First-principles data

FeCrO$_3$ [R$\bar{3}$, No. 148] was studied in r²SCAN+U, where its conduction-band effective mass equals 4.30 m_e.

Within r²SCAN+rVV10, C$_{18}$H$_{11}$ClN$_2$S [P$\bar{1}$, No. 2] is found to have a conduction-band effective mass of 8.30 m_e.

Ag$_3$BiCd$_2$O$_6$ [C2/m, No. 12] was studied in HSE06 + SOC, where its conduction-band effective mass equals 0.34 m_e.

Within r2SCAN meta-GGA, Li2Tl2MgF6 [R-3m] is found to have a conduction-band effective mass of 0.66 m_e.